cubic lithium magnesium platinum antimonide (LiMgPtSb) [F-43m]; vdW-DF; electronic DOS in a window of about ±0.4 eV centered on the Fermi energy 0.144 states/eV per atom